r²SCAN+rVV10 predicts that AuInS2 (#121) has a volume of 25.2 Å³/atom.

r2SCAN meta-GGA predicts that Ba3Bi2O7 (#139) has an energy of formation of -2.12 eV/atom.

r2SCAN meta-GGA gives Y2Cu5Bi (#166) a net moment of 0.00 μB/atom.

r²SCAN+rVV10 gives IrO(OH) (Pmn21) a net moment of 0.00 μB/atom.

r2SCAN meta-GGA gives FeRhGa2 (#139) a bulk modulus of 166 GPa.

r²SCAN+U gives Co2MnO3 (#36) a net moment of 0.00 μB/atom.

r²SCAN+U gives CrTiO4 (Cmmm) a net moment of 0.33 μB/atom.

r2SCAN meta-GGA gives the (01-15) surface of ScAlCO (#166) a surface energy of 1.69 J/m2.

r2SCAN meta-GGA gives the (110) surface of alpha-PbO2-type CaCl2 an ionization energy of 7.73 eV.

r²SCAN+rVV10 predicts that La2MgPtSe5 (#26) has a density of 6.57 g/cm³, an energy above competing phases of 110 meV/atom and a cohesive energy of 4.93 eV/atom.

r²SCAN+rVV10 gives Mg2ZrSe4 (#65) a shear modulus of 32 GPa and a Young's modulus of 80 GPa.

r2SCAN meta-GGA predicts that Nb2SiO5 (P-1) has a density of 5.16 g/cm³, an energy above competing phases of 14 meV/atom and a cohesive energy of 6.70 eV/atom.

HSE06 hybrid DFT gives KMgCoFe3O8 (#143) an energy of formation of -1.61 eV/atom.

r2SCAN meta-GGA gives the (11-26) surface of HfSnF6 (#148) (remark: perhaps lowered by a distortion) a surface energy of 0.12 J/m2.

r²SCAN+rVV10 predicts that CsRb2TlAt4 (R-3m) has a shear modulus of 8 GPa and a Young's modulus of 21 GPa.

r²SCAN+U gives Cu2In2O5 (#33) a calculated least direct gap of 1.58 eV.

r2SCAN meta-GGA gives KBaSr4Ti4V2N12 (#99) an energy of formation of -1.43 eV/atom.

r2SCAN meta-GGA gives ZrSi2N4 (I-4) an energy of formation of -1.27 eV/atom.

r2SCAN meta-GGA predicts that Tl3CdNi4O14 (#166) has a density of 8.43 g/cm³, a cohesive energy of 3.84 eV/atom and a states at Fermi level of 0.353 per eV per atom.

r²SCAN+U+rVV10 gives Tl2TiO5 (#62) a bulk modulus of 131 GPa.

r2SCAN meta-GGA predicts that Ge3WN6 (#156) has a calculated band gap of 1.51 eV.

r2SCAN meta-GGA predicts that Fe6RuAl8 (#123) has a net moment of 0.26 μB/atom.

HSEsol gives Ba2Sb2Te5 (#19) (nonmagnetic calculation) a calculated band gap of 0.99 eV.

r2SCAN meta-GGA predicts that Sr2TiSiO6 (#19) has an energy of formation of -3.30 eV/atom.